Calculated properties

| Formula | Symmetry | Case | Method | Remark | ΔH_sol (elemental solute reference) [eV] |
|---|---|---|---|---|---|
| Ru2B3 | P63/mmc | dilute Si solute | r2SCAN | it replaces B; with a chemical potential of -0.36 eV for the replaced atom | 0.62 |
| Mn₃SnN antiperovskite | - | Si at infinite dilution | r2SCAN | it replaces Sn; with a chemical potential of -0.14 eV for the replaced atom | -0.10 |
| MnCoP | Pnma | Hf at infinite dilution | r2SCAN | it replaces Mn; with a chemical potential of -0.91 eV for the replaced atom | -1.52 |
| orthorhombic palladium monogermanide | - | dilute B_Ge defect | r2SCAN | with a chemical potential of -0.11 eV for the replaced atom | 1.55 |